Within r2SCAN+D3(BJ)-ATM, a Ge substitutional on Ga (site 4 of 7) in AlGa₇P₂Sb₆ [Cm] (1 in 21) (remark: doubtful: it includes the strain energy of another functional's geometry) is found to have a substitution energy of 1.3 eV.

RuIrPd [P3m1] was studied in PET-OMAD-S (machine-learned potential), where its heat of formation equals 0.0 eV atom⁻¹.

Cr₈B₃C [C2] was studied in r²SCAN, where its density equals 7.006 g/cm^3, its average distance from each atom to its closest neighbor equals 2.137 Å, its lattice constant a equals 4.165 Å, its unit cell dimension b equals 14.39 Å, its length of lattice vector c equals 4.175 Å and its conventional-cell β equals 119.3 degrees.

Within r²SCAN, a neutral Pd vacancy (site 1 of 6) in Pd15AuIn4 [P4/mmm] (40-atom cell) is found to have a near-Fermi-level density of states (DOS, window half-width ≈ 0.4 eV) of 0.734 states/eV per atom.

Within PBEsol, a neutral vacant Ta site in MoW₉Ta₂ [I4/mmm] (24-atom cell, from the pure elements) is found to have a defect formation enthalpy ΔH_f of 4.4 eV.

Within optB88-vdW, K₅HBr₄ (001) [I4/mmm] (16.0 Å film) is found to have a conduction band minimum below the vacuum level of 0.8 eV.

Within PBEsol+D3, Au₂AgK₃As₂ [C2/m] is found to have a heat of formation of -0.3 eV atom⁻¹.

The (001) surface of BaSO4 [Pnma] (3.6 Å film) was studied in r²SCAN, where its γ_surf equals 0.4 J/m².